Calculated properties

| compound | symmetry | method | result |
|---|---|---|---|
| Ru4RhGa5 | P4/mmm | r2SCAN meta-GGA | atomic volume 13.5 Å³/atom |
| Mn$_2$SnS$_4$ | Fd$\bar{3}$m | HSE06 hybrid DFT | computed min. direct gap 0.59 eV |
| YCrMnSi$_2$ | I$\bar{4}$m2 | r2SCAN meta-GGA | μ_Y -0.04 μ_B; μ_Cr -2.78 μ_B; μ_Mn 3.35 μ_B |
| YAg$_3$Pd$_4$O$_{12}$ | Im$\bar{3}$ | r2SCAN meta-GGA | Ag 4d partial density of states at the Fermi level per eV per Ag atom 0.49; Y 4d partial density of states at the Fermi level per eV per Y atom 0.080; Pd 4d partial density of states at the Fermi level per eV per Pd atom 0.77; O 2p partial density of states at the Fermi level per eV per O atom 0.33 |